First-principles data

ZnPo [F-43m] / r2SCAN+rVV10 / magnetic moment per atom: 0.0 μ_B/atom
monoclinic Bi(SO₄)F [C2/m] / r²SCAN / magnetic moment per atom: 0.0 μ_B/atom
LuFeO3 [P63cm] / r²SCAN / magnetic moment per atom: 0.0 μ_B/atom [lab value: LuFeO3 (orthoferrite, Pnma): saturation moment per atom 0.0108 μB (in a saturating field, weak ferromagnetic moment of canted antiferromagnet)]
tetragonal LiAlGeS₄ [I4̄] / r²SCAN / magnetic moment per atom: 0.0 μ_B/atom